Simulation summary

Crystal; Method; Remark; Forward activation barrier from the adsorbed reactant [eV]
reaction Mo(C6H6)* → Mo(cyclo[CCHCHCHCHCH])* + H* on Mo(110); rev-vdW-DF2; this method missed its lab check; 0.90